BiCs2F6K in Fm-3m, #225 was studied in G0W0 with spin-orbit coupling, where its calculated band gap equals 7.3 eV. B3RhW in P63mc, #186 was studied in DFT (r2SCAN), where its net magnetic moment equals 0.0 μB/atom. FeGeP2 in I-42d, #122 was studied in DFT (r2SCAN), where its net magnetic moment equals 0.0 μB/atom. Measurements on Mn2Se4Si (Pnma) find a density of 4.66 g/cm³ (orthorhombic, X-ray density). Within r2SCAN+rVV10, olivine-type Mn2Se4Si is found to have a density of 4.78 g/cm³, an energy above competing phases of -1 meV/atom and a cohesive energy of 3.97 eV/atom. Within r2SCAN+rVV10, Cu2MoSe4 in I-42m, #121 is found to have a density of 5.51 g/cm³ and a cohesive energy of 3.98 eV/atom. Experiment gives CuFe2O4 (inverse spinel) a saturation moment per atom of 0.186 μB (0 K). copper(II) ferrite (CuFe2O4) in P21/m, #11 was studied in r2SCAN+rVV10, where its net magnetic moment equals 0.1 μB/atom. BaCdSi in P-6m2, #187 was studied in DFT-PBEsol, where its density equals 5.35 g/cm³ and its states at Fermi level equals 0.40 per eV per atom. Within hybrid DFT (HSE06), AgNaTe in P-6m2, #187 is found to have a calculated least direct gap of 0.98 eV. Within r2SCAN+rVV10, BaNaP in P63/mmc, #194 is found to have a formation energy of -0.9 eV/atom. BiBr6Rb3 in P21/c, #14 was studied in r2SCAN+rVV10, where its calculated band gap equals 4.0 eV. rock-salt RbBr in Fm-3m was studied in an optimally tuned hybrid (PBE-based), where its tuned share of exact exchange at short range equals 53.3 % and its spread of the Wannier function that it's tuned on equals 1.97 Å². Within HSEsol, GeHg2Se4 in I-4, #82 is found to have a formation energy of -0.3 eV/atom. MgO6Rb2Te2 in R-3m, #166 was studied in r2SCAN+rVV10, where its volume equals 17 Å³/atom. BBeMn in Pnma, #62 was studied in DFT (r2SCAN), where its volume equals 8 Å³/atom. ScZrCo2 in Fm-3m was studied in DFT (r2SCAN), where its formation energy equals -0.3 eV/atom. Within DFT-PBE, Ag2Cs2HfTe4 in P42/mcm, #132 is found to have a formation energy of -0.8 eV/atom.